Relaxed structures from a DFT study of a free-standing 0.43 nm diameter [001] nanowire of PdSi (Pnma); 6 atoms per repeat

They can include metastable forms, forms that only their symmetry keeps from distorting, and reference structures, such as a clean host or a free molecule. Many lattices were held, and may come from another functional.

A wire (3 Pd and 3 Si atoms), relaxed in PBEsol:
6
Lattice="6.1375 0 0 0 15.4 0 0 -7.7 13.3368" pbc="T F F"
Si 2.951 3.342 4.708
Pd 5.006 4.08 5.378
Pd 1.24 3.229 6.285
Si 3.27 3.905 7.015
Si 5.705 4.255 7.561
Pd 4.072 4.288 9.063

A wire (3 Pd and 3 Si atoms), relaxed in r2SCAN:
6
Lattice="6.1375 0 0 0 15.4 0 0 -7.7 13.3368" pbc="T F F"
Si 2.875 3.347 4.744
Pd 4.954 4.088 5.309
Pd 1.219 3.254 6.369
Si 3.341 3.698 7.061
Si 5.66 4.512 7.452
Pd 4.162 4.2 9.075
